Within r2SCAN meta-GGA, LiBaBiI3Cl3 (P1) (remark: doubtful: the cell and its end members may not have kept one structure) is found to have an enthalpy of mixing ΔH$_{mix}$ from the P312 end members LiBaBiCl$_6$ and LiBaBiI$_6$ of -7.096 meV atom⁻¹.

Within DFT-LDA, LiBaBiICl$_5$ (P1) (remark: doubtful: it includes the strain energy of another functional's geometry) is found to have an enthalpy of mixing ΔH$_{mix}$ from the P312 end members LiBaBiCl$_6$ and LiBaBiI$_6$ of -11.91 meV atom⁻¹.